First-principles data

formula & theory & height of Ir above the clean surface's top atoms [Å] & displacement of Ir from the lattice site [Å] & distance from Ir to the nearest Si [Å] & distance from Ir to the nearest Ta [Å] & Bader charge of Ir [e] & largest displacement of a host atom [Å] \\
\hline
TaSi2(10-12) slab with one Ir atom substituted at the Ta site 1.2 Å below its Si-terminated surface & rev-vdW-DF2 & -1.49 & 0.31 & 2.45 & 2.96 & -1.33 & 0.42 \\